underdense amorphous InGaZnO$_4$ of density 5.53 g/cm³, O atom (bonded to 1 In and 2 Ga; to 2 In and 2 Ga without the defect; 3.68 Å from the defect) at an O vacancy (charge 0; the missing O was bonded to 2 In and 1 Zn; nearest metals In at 1.6 Å, In at 1.9 Å, Zn at 3.4 Å, Zn at 3.4 Å and Zn at 3.5 Å); DFT-r2SCAN (remark: such values missed their lab check; a learned potential made the glass); electric quadrupole coupling constant C_Q of the O-17 nucleus 2.84 MHz; EFG tensor asymmetry 0.61